Q: What does r2SCAN give for Mg7Ag24CaF48 in P-1 (remark: the magnetic order is undecided)?
A: The total magnetic moment per atom is 0.10 Bohr magnetons per atom.